Simulation summary

According to HSE06 on r2SCAN geometries, an O atom (bonded to 2 In, 1 Ga and 1 Zn; 3.64 Å from the defect) at interstitial H (charge -1; as a hydroxyl; nearest metals Zn at 2.5 Å, Zn at 2.6 Å, In at 2.6 Å, In at 2.8 Å and Ga at 2.9 Å) in amorphous form of InGaZnO4 (remark: such values missed their lab check; a learned potential made the glass; metals trap two of the electrons, and in HSE06 such forms are almost never as stable as charge +1; includes a lasting rearrangement of the glass) has a ¹⁷O quadrupole coupling constant (C_Q) of -3.40 MHz.